{"compound": "TiNb (1 0 0) surface", "space_group": "Cmmm", "method": "r2SCAN", "surface energy γ [J/m^2]": 2.08}
{"compound": "CsCdTe2 (2 1 2) surface", "space_group": "P2_1/c", "method": "r²SCAN+rVV10", "remark": "perhaps lowered by a distortion", "surface energy γ [J/m^2]": 0.18}
{"compound": "YHfN2Cl", "space_group": "P3m1", "system": "(01-13) surface", "method": "r2SCAN", "surface energy γ [J/m^2]": 0.73}
{"compound": "CoNi2Si6 (10-11) surface", "space_group": "P-3m1", "system": "ISPIN = 1", "method": "r2SCAN", "surface energy γ [J/m^2]": 1.36}